Relaxed structures from a DFT study of Ga on P's site at the B core of the 30° Shockley partial in BP (F-43m)

They can include metastable forms and reference structures, such as a clean host or a free molecule. Learned potentials proposed many of the starting structures, and made any amorphous part.

The defect in the perfect supercell (B288GaP287), relaxed in r2SCAN:
576
Lattice="16.6672 -15.714 0 16.6672 15.714 0 0 0 12.8304" pbc="T T T"
P 16.668 -13.749 0
B 18.52 -13.095 0
P 12.964 -11.129 0.001
P 18.519 -11.131 0.001
B 14.816 -10.475 0
B 20.37 -10.478 0.001
P 9.26 -8.512 0
P 14.816 -8.512 0.001
P 20.371 -8.514 0.002
B 11.112 -7.857 0
B 16.668 -7.857 0.001
B 22.221 -7.859 0.003
P 11.112 -5.894 0
P 16.668 -5.894 0.002
P 22.21 -5.894 0.015
B 7.409 -5.239 -0.001
B 12.964 -5.239 0
B 18.519 -5.239 0.003
B 24.049 -5.242 0.015
P 7.408 -3.275 -0.001
P 12.964 -3.275 0
P 18.52 -3.275 0.003
P 24.076 -3.274 0.011
B 9.261 -2.621 -0.001
B 14.817 -2.62 0
B 20.372 -2.619 0.004
B 25.922 -2.593 0.015
P 3.705 -0.655 -0.001
P 9.26 -0.658 -0.001
P 14.816 -0.656 -0.001
P 20.372 -0.655 0.003
P 31.484 -0.653 -0.001
P 25.923 -0.642 0.014
B 0.002 0.001 -0.001
B 5.557 -0.002 -0.001
B 11.112 -0.003 -0.001
B 16.668 0 0
B 22.224 0 0.004
B 27.78 0.003 0.002
P 5.556 1.962 0
P 22.224 1.964 0.002
P 27.78 1.966 0.002
B 7.408 2.616 -0.001
B 18.519 2.619 0
B 24.075 2.62 0.002
B 29.632 2.621 0.001
P 7.407 4.58 0
P 24.075 4.584 0.001
B 20.371 5.238 -0.001
B 25.927 5.238 0
B 22.223 7.856 -0.001
P 11.095 9.832 0.008
B 15.742 -13.094 1.604
P 15.742 -11.131 1.604
P 21.297 -11.132 1.604
B 12.038 -10.475 1.604
B 17.593 -10.477 1.605
P 12.038 -8.511 1.604
P 17.593 -8.513 1.605
P 23.149 -8.514 1.605
B 8.334 -7.858 1.603
B 13.89 -7.857 1.604
B 19.444 -7.858 1.606
P 8.335 -5.894 1.603
P 13.89 -5.894 1.604
P 19.44 -5.894 1.611
P 24.999 -5.895 1.611
B 10.187 -5.239 1.603
B 15.742 -5.239 1.605
B 21.287 -5.239 1.613
B 26.851 -5.237 1.618
P 4.631 -3.274 1.602
P 10.187 -3.276 1.603
P 15.742 -3.275 1.605
P 21.296 -3.275 1.611
P 26.854 -3.271 1.611
B 6.483 -2.62 1.603
B 12.039 -2.621 1.603
B 17.594 -2.62 1.606
B 23.147 -2.618 1.611
B 28.707 -2.617 1.604
P 0.927 -0.654 1.602
P 6.483 -0.656 1.603
P 12.039 -0.657 1.603
P 17.594 -0.655 1.605
P 23.15 -0.653 1.611
P 28.706 -0.653 1.605
B 2.779 0 1.603
B 8.335 -0.002 1.603
B 13.89 -0.003 1.603
B 19.446 0 1.606
B 24.998 0.011 1.613
B 30.558 0.001 1.603
P 2.779 1.963 1.603
P 8.334 1.962 1.603
P 13.89 1.962 1.601
P 19.445 1.964 1.604
P 25 1.971 1.61
P 30.557 1.965 1.604
B 4.63 2.617 1.603
B 10.186 2.616 1.602
B 15.741 2.619 1.601
B 21.297 2.619 1.605
B 26.853 2.621 1.606
P 10.185 4.58 1.601
P 15.739 4.585 1.598
P 21.297 4.583 1.603
P 26.853 4.584 1.605
B 6.481 5.236 1.604
B 12.036 5.237 1.597
B 17.592 5.239 1.6
B 23.149 5.238 1.604
P 12.034 7.203 1.592
P 17.59 7.203 1.598
P 23.149 7.202 1.603
B 8.333 7.854 1.605
B 13.886 7.859 1.594
B 19.444 7.857 1.6
P 13.887 9.823 1.592
P 19.446 9.821 1.6
B 15.741 10.477 1.596
B 21.299 10.476 1.602
P 15.743 12.441 1.6
B 17.595 13.095 1.602
P 16.668 -13.749 3.207
B 18.52 -13.095 3.207
P 12.964 -11.13 3.208
P 18.519 -11.132 3.208
B 14.816 -10.476 3.208
B 20.371 -10.478 3.208
P 9.26 -8.512 3.208
P 14.815 -8.512 3.208
P 20.371 -8.514 3.209
B 11.112 -7.857 3.208
B 16.667 -7.858 3.209
B 22.223 -7.86 3.21
P 11.112 -5.894 3.207
P 16.665 -5.894 3.211
P 22.221 -5.896 3.215
B 7.41 -5.239 3.206
B 12.964 -5.239 3.208
B 18.516 -5.239 3.212
B 24.073 -5.24 3.213
P 7.409 -3.275 3.206
P 12.964 -3.276 3.207
P 18.519 -3.275 3.211
P 24.079 -3.276 3.217
P 29.634 -3.273 3.205
B 3.706 -2.619 3.206
B 9.261 -2.621 3.207
B 14.817 -2.621 3.207
B 20.371 -2.619 3.212
B 25.928 -2.616 3.213
P 3.705 -0.655 3.206
P 9.261 -0.657 3.206
P 14.817 -0.658 3.206
P 20.371 -0.655 3.212
P 25.929 -0.652 3.214
P 31.484 -0.654 3.207
B 0.002 0 3.207
B 5.557 -0.001 3.207
B 11.113 -0.003 3.206
B 16.668 -0.001 3.207
B 22.223 0.001 3.212
B 27.781 0.002 3.209
P 5.556 1.962 3.207
P 11.112 1.961 3.205
P 16.667 1.964 3.206
P 22.223 1.965 3.211
P 27.78 1.966 3.209
B 7.408 2.616 3.207
B 12.964 2.616 3.204
B 18.519 2.619 3.207
B 24.074 2.623 3.212
B 29.632 2.62 3.208
P 7.408 4.58 3.207
P 12.963 4.581 3.201
P 18.518 4.583 3.205
P 24.074 4.586 3.21
B 9.26 5.234 3.206
B 14.814 5.238 3.202
B 20.371 5.238 3.206
B 25.927 5.239 3.208
P 9.26 7.198 3.206
P 14.813 7.203 3.2
P 20.37 7.202 3.205
B 11.112 7.853 3.201
B 16.666 7.857 3.202
B 22.223 7.857 3.206
P 11.118 9.817 3.209
P 16.668 9.822 3.201
P 22.226 9.821 3.205
B 12.967 10.477 3.201
B 18.521 10.476 3.203
P 18.521 12.44 3.205
B 14.819 13.096 3.205
B 15.743 -13.094 4.811
P 15.742 -11.13 4.811
P 21.297 -11.133 4.811
B 12.038 -10.475 4.812
B 17.593 -10.476 4.812
P 12.038 -8.512 4.812
P 17.593 -8.512 4.813
P 23.149 -8.516 4.813
B 8.334 -7.857 4.811
B 13.89 -7.857 4.812
B 19.445 -7.859 4.813
P 8.335 -5.894 4.811
P 13.889 -5.893 4.812
P 19.444 -5.895 4.816
P 25.006 -5.901 4.82
B 10.186 -5.239 4.811
B 15.741 -5.239 4.814
B 21.297 -5.239 4.815
B 26.853 -5.238 4.796
P 4.632 -3.274 4.809
P 10.187 -3.276 4.811
P 15.742 -3.275 4.813
P 21.298 -3.276 4.818
P 26.862 -3.276 4.82
B 6.484 -2.62 4.81
B 12.038 -2.621 4.811
B 17.593 -2.619 4.814
B 23.15 -2.62 4.817
B 28.712 -2.617 4.811
P 0.928 -0.654 4.81
P 6.483 -0.656 4.81
P 12.039 -0.658 4.81
P 17.593 -0.655 4.812
P 23.151 -0.655 4.818
P 28.708 -0.653 4.812
B 2.78 0 4.81
B 8.335 -0.003 4.81
B 13.891 -0.005 4.808
B 19.445 0 4.814
B 25.001 0.002 4.814
B 30.56 0.002 4.811
P 2.779 1.964 4.811
P 8.334 1.961 4.81
P 13.891 1.957 4.806
P 19.445 1.965 4.812
P 25.002 1.967 4.816
P 30.558 1.966 4.811
B 4.631 2.617 4.811
B 10.186 2.614 4.809
B 15.741 2.618 4.809
B 21.297 2.62 4.813
B 26.854 2.62 4.813
P 10.186 4.579 4.809
P 15.741 4.584 4.808
P 21.296 4.584 4.811
P 26.853 4.584 4.812
B 6.482 5.234 4.811
B 12.039 5.231 4.806
B 17.593 5.238 4.808
B 23.148 5.239 4.812
P 12.039 7.197 4.805
P 17.592 7.202 4.807
P 23.148 7.203 4.811
B 8.334 7.849 4.811
B 13.89 7.856 4.806
B 19.445 7.857 4.808
P 13.895 9.821 4.805
P 19.451 9.821 4.805
B 15.748 10.477 4.805
B 21.301 10.475 4.807
P 15.745 12.441 4.808
B 17.597 13.096 4.809
P 16.669 -13.748 6.415
B 18.52 -13.095 6.415
P 12.964 -11.129 6.415
P 18.519 -11.131 6.415
B 14.816 -10.475 6.415
B 20.371 -10.478 6.415
P 9.26 -8.512 6.415
P 14.816 -8.512 6.416
P 20.37 -8.514 6.417
B 11.112 -7.857 6.415
B 16.668 -7.857 6.416
B 22.223 -7.862 6.417
P 11.112 -5.894 6.415
P 16.667 -5.894 6.417
P 22.221 -5.899 6.424
B 7.409 -5.239 6.414
B 12.964 -5.239 6.416
B 18.519 -5.239 6.419
B 24.072 -5.24 6.412
P 7.408 -3.276 6.414
P 12.964 -3.275 6.415
P 18.52 -3.274 6.418
P 24.081 -3.278 6.428
P 29.638 -3.272 6.413
B 3.707 -2.619 6.413
B 9.261 -2.622 6.414
B 14.816 -2.62 6.416
B 20.372 -2.62 6.42
B 25.927 -2.613 6.411
P 3.706 -0.655 6.414
P 9.26 -0.658 6.414
P 14.816 -0.657 6.415
P 20.372 -0.655 6.418
P 31.486 -0.652 6.414
P 25.932 -0.649 6.423
B 0.004 0.002 6.414
B 5.557 -0.002 6.414
B 11.112 -0.004 6.413
B 16.668 0 6.415
B 22.224 0 6.42
B 27.784 0.003 6.417
P 5.556 1.962 6.414
P 11.112 1.959 6.412
P 16.667 1.964 6.414
P 22.223 1.965 6.417
P 27.781 1.967 6.416
B 7.408 2.615 6.414
B 12.967 2.608 6.407
B 18.519 2.619 6.415
B 24.075 2.62 6.418
B 29.632 2.621 6.415
P 7.407 4.578 6.415
P 12.967 4.567 6.404
P 18.518 4.584 6.413
P 24.075 4.584 6.416
B 9.259 5.229 6.413
B 14.815 5.237 6.41
B 20.37 5.238 6.414
B 25.927 5.238 6.416
P 9.261 7.194 6.414
P 14.812 7.204 6.414
P 20.37 7.202 6.413
B 11.112 7.839 6.41
B 16.667 7.857 6.41
B 22.223 7.857 6.414
P 11.135 9.805 6.415
P 16.683 9.823 6.404
P 22.224 9.821 6.413
B 12.98 10.482 6.409
B 18.53 10.476 6.406
P 18.523 12.441 6.412
B 14.823 13.099 6.412
B 26.772 -5.178 7.838
B 15.744 -13.092 8.019
P 15.742 -11.129 8.019
P 21.296 -11.134 8.019
B 12.038 -10.476 8.02
B 17.595 -10.475 8.019
P 12.038 -8.512 8.019
P 17.594 -8.512 8.02
P 23.149 -8.518 8.021
B 8.334 -7.857 8.019
B 13.89 -7.857 8.02
B 19.446 -7.858 8.021
P 8.334 -5.894 8.018
P 13.89 -5.893 8.02
P 19.446 -5.894 8.023
P 25.011 -5.914 8.047
B 10.186 -5.239 8.019
B 15.742 -5.239 8.021
B 21.298 -5.24 8.026
P 4.631 -3.275 8.017
P 10.186 -3.275 8.018
P 15.742 -3.275 8.02
P 21.299 -3.275 8.024
P 26.875 -3.274 8.046
B 6.483 -2.621 8.018
B 12.038 -2.621 8.019
B 17.594 -2.62 8.021
B 23.151 -2.62 8.028
B 28.724 -2.613 8.019
P 0.93 -0.652 8.018
P 6.482 -0.658 8.018
P 12.038 -0.657 8.018
P 17.594 -0.655 8.02
P 23.151 -0.655 8.024
P 28.711 -0.651 8.021
B 2.781 0 8.017
B 8.334 -0.005 8.018
B 13.89 -0.003 8.018
B 19.446 0 8.021
B 25.003 0 8.026
B 30.563 0.006 8.019
P 2.779 1.964 8.018
P 8.332 1.958 8.018
P 13.89 1.961 8.016
P 19.445 1.964 8.019
P 25.002 1.965 8.022
P 30.559 1.968 8.019
B 4.63 2.616 8.018
B 10.184 2.612 8.015
B 15.741 2.619 8.017
B 21.297 2.619 8.021
B 26.854 2.619 8.021
P 10.184 4.574 8.017
P 15.74 4.583 8.016
P 21.297 4.583 8.019
P 26.853 4.584 8.02
B 6.48 5.23 8.019
B 12.044 5.216 7.997
B 17.592 5.238 8.017
B 23.149 5.238 8.02
P 12.034 7.173 8.016
P 17.592 7.203 8.016
P 23.149 7.202 8.018
B 8.337 7.836 8.02
B 13.882 7.861 8.017
B 19.445 7.857 8.016
P 13.914 9.833 8.015
P 19.447 9.821 8.015
B 15.764 10.477 7.996
B 21.299 10.475 8.017
P 15.748 12.444 8.016
B 17.599 13.098 8.015
B 16.677 -15.701 9.622
P 16.673 -13.742 9.623
B 18.523 -13.091 9.623
P 12.964 -11.13 9.623
P 18.522 -11.129 9.623
B 14.816 -10.476 9.623
B 20.373 -10.476 9.623
P 9.26 -8.512 9.623
P 14.816 -8.512 9.623
P 20.373 -8.512 9.625
B 11.112 -7.857 9.623
B 16.668 -7.857 9.624
B 22.226 -7.859 9.626
P 11.112 -5.894 9.623
P 16.668 -5.894 9.624
P 22.227 -5.895 9.63
B 7.409 -5.239 9.622
B 12.964 -5.239 9.623
B 18.519 -5.239 9.626
B 24.08 -5.237 9.642
P 7.408 -3.275 9.622
P 12.964 -3.275 9.623
P 18.52 -3.275 9.625
P 24.079 -3.276 9.632
P 29.665 -3.256 9.624
B 3.704 -2.621 9.621
B 9.26 -2.621 9.622
B 14.816 -2.62 9.623
B 20.372 -2.62 9.627
B 25.928 -2.622 9.641
P 3.703 -0.658 9.622
P 9.26 -0.657 9.622
P 14.816 -0.656 9.622
P 20.372 -0.655 9.625
P 25.93 -0.657 9.629
P 31.497 -0.637 9.622
B 5.554 -0.006 9.622
B 11.112 -0.003 9.622
B 16.668 0 9.623
B 22.224 0 9.627
B 27.782 -0.001 9.625
P 5.552 1.956 9.622
P 11.111 1.962 9.621
P 16.667 1.964 9.622
P 22.224 1.964 9.625
P 27.78 1.964 9.624
B 7.399 2.605 9.622
B 12.963 2.616 9.62
B 18.519 2.619 9.623
B 24.075 2.62 9.625
B 29.632 2.62 9.623
P 7.397 4.563 9.623
P 12.962 4.581 9.616
P 18.518 4.583 9.621
P 24.075 4.584 9.623
B 9.235 5.209 9.62
B 14.813 5.239 9.619
B 20.37 5.238 9.622
B 25.927 5.238 9.623
P 9.256 7.163 9.625
P 14.811 7.205 9.616
P 20.37 7.202 9.621
B 11.078 7.734 9.577
B 16.665 7.858 9.618
B 22.223 7.857 9.622
P 16.668 9.823 9.616
P 22.224 9.821 9.621
B 18.52 10.476 9.619
B 13.067 10.55 9.575
P 18.52 12.44 9.62
B 14.833 13.128 9.619
Ga 11.17 9.777 9.742
B 15.743 -13.093 11.227
P 15.742 -11.13 11.227
P 21.297 -11.132 11.228
B 12.038 -10.476 11.227
B 17.594 -10.476 11.227
P 12.038 -8.512 11.227
P 17.594 -8.512 11.228
P 23.153 -8.513 11.229
B 8.334 -7.857 11.226
B 13.89 -7.857 11.227
B 19.446 -7.858 11.228
P 8.335 -5.894 11.226
P 13.89 -5.894 11.227
P 19.445 -5.894 11.229
B 10.187 -5.239 11.226
B 15.742 -5.239 11.228
B 21.296 -5.239 11.233
P 4.63 -3.275 11.225
P 10.186 -3.275 11.226
P 15.742 -3.275 11.227
P 21.299 -3.275 11.232
B 6.482 -2.621 11.226
B 12.038 -2.621 11.226
B 17.594 -2.62 11.228
B 23.15 -2.619 11.235
B 28.706 -2.622 11.226
P 0.929 -0.652 11.226
P 6.482 -0.658 11.226
P 12.038 -0.657 11.226
P 17.594 -0.655 11.227
P 23.151 -0.655 11.232
P 28.707 -0.657 11.228
B 2.78 0 11.226
B 8.334 -0.004 11.226
B 13.89 -0.002 11.226
B 19.446 0 11.228
B 25.002 0.002 11.233
B 30.559 0.004 11.226
P 2.779 1.964 11.227
P 8.332 1.959 11.226
P 13.889 1.962 11.224
P 19.445 1.964 11.227
P 25.002 1.965 11.229
P 30.558 1.966 11.228
B 4.63 2.617 11.227
B 10.184 2.613 11.226
B 15.741 2.619 11.225
B 21.297 2.619 11.228
B 26.854 2.619 11.228
P 10.181 4.577 11.224
P 15.739 4.584 11.222
P 21.297 4.583 11.226
P 26.853 4.583 11.227
B 6.48 5.234 11.227
B 12.034 5.231 11.224
B 17.592 5.238 11.224
B 23.149 5.238 11.227
P 12.023 7.201 11.208
P 17.591 7.203 11.222
P 23.149 7.202 11.226
B 8.338 7.856 11.226
B 13.875 7.866 11.209
B 19.444 7.857 11.224
P 13.882 9.834 11.207
P 19.446 9.821 11.223
B 15.745 10.481 11.222
B 21.298 10.475 11.225
P 15.744 12.447 11.223
B 17.597 13.098 11.225
P 24.995 -5.887 11.26
B 26.779 -5.186 11.315
P 26.845 -3.27 11.26
P 29.631 -3.271 12.828
B 3.706 -2.619 12.829
P 11.111 1.961 12.829
P 16.667 1.964 12.829
B 12.963 2.615 12.828
P 12.962 4.58 12.826
P 18.518 4.583 12.828
B 9.259 5.235 12.829
B 14.812 5.24 12.823
P 9.258 7.2 12.829
P 14.807 7.207 12.818
P 20.37 7.202 12.828
B 11.105 7.864 12.817
B 16.663 7.859 12.823
P 16.668 9.823 12.825
P 22.224 9.82 12.829
B 12.953 10.48 12.817
B 18.521 10.477 12.827
P 18.521 12.441 12.828
B 14.817 13.097 12.828
